PBEsol on r²SCAN+rVV10 geometries gives a shorted capacitor of polar (Pca21) Hf0.5Zr0.5O2 (001) between W(110) electrodes (8 cation planes thick, ordered alloy, at -2% biaxial strain, bcc W strained to fit the film, abrupt single-domain model, polarization counted from cubic fluorite) (remark: the same calculation in HSE06 missed its lab check) an electron barrier height for polarization directed away from the interface of 1.41 eV, an electron Schottky barrier height with polarization pointing toward the interface of 1.62 eV, a φ_Bp at the interface where P points from the electrode into the film of 2.62 eV and a depth of the valence-band maximum below the electrode Fermi level (P toward the interface) of 2.41 eV. TASK on r²SCAN+rVV10 geometries predicts that a short-circuited Ir(001)/PbTiO3(001)/Ir(001) capacitor with a tetragonal P4mm film (17 cation planes thick, ending in TiO2, fcc Ir strained to fit the film, abrupt single-domain model) (remark: the same calculation in HSE06 missed its lab check; carriers spilled into the film in r2SCAN+rVV10, so barriers and fields reflect a pinned band edge, not the interface) has an electron barrier height for polarization directed away from the interface of 0.65 eV, an electron Schottky barrier height with polarization pointing toward the interface of -0.42 eV, a φ_Bp at the interface where P points from the electrode into the film of 1.85 eV and a depth of the valence-band maximum below the electrode Fermi level (P toward the interface) of 2.92 eV. LDA on r²SCAN+rVV10 geometries predicts that a shorted metal-ferroelectric-metal structure of Pca2_1 Hf0.5Zr0.5O2(111) with Ti(0001) as top and bottom electrodes (6 cation planes thick, ordered alloy, hcp Ti strained to fit the film, abrupt single-domain model, polarization counted from cubic fluorite) (remark: the same calculation in HSE06 missed its lab check; the electrode is strained by up to 7.9%; an electrode reconstructed) has an electron barrier height for polarization directed away from the interface of 0.81 eV, an electron Schottky barrier height with polarization pointing toward the interface of 0.91 eV, a φ_Bp at the interface where P points from the electrode into the film of 3.14 eV and a depth of the valence-band maximum below the electrode Fermi level (P toward the interface) of 3.04 eV. PBEsol with a finer k-mesh on r²SCAN+rVV10 geometries predicts that a shorted capacitor of polar (Pca21) Hf0.5Zr0.5O2 (111) between Ru(0001) electrodes (6 cation planes thick, ordered alloy, hcp Ru strained to fit the film, abrupt single-domain model, polarization counted from cubic fluorite, with W in place of all the outermost cations and 1 O added for each outermost cation at its top interface, polarized toward the top interface) (remark: the same calculation in HSE06 missed its lab check; the film became distorted at an interface) has an electron barrier height for polarization directed away from the interface of 1.52 eV, an electron Schottky barrier height with polarization pointing toward the interface of 1.21 eV, a φ_Bp at the interface where P points from the electrode into the film of 2.57 eV and a depth of the valence-band maximum below the electrode Fermi level (P toward the interface) of 2.88 eV.